Simulation summary

Task: estimate the r²SCAN+rVV10 result for the band of the Si-O stretch of OH bonded to Si (mixed with the bend of OH bonded to Si; motion of the slab's own bonds; the 3rd highest in wavenumber of 3 such; one mode per cell) at the reacting site after the step O-HfBr3* + H → O-HfBr2* + HBr (earlier: HfBr4 binds at O-H and loses Br as HBr) on α-cristobalite SiO2(101) surface with 4.9 single silanol groups per nm² (supercell cross-section 1.6 nm²) (remark: such values missed their lab check in r2SCAN+rVV10; the product may have lower forms; less sure, as it couples to atoms that were held).
Answer: harmonic wavenumber 885 cm-1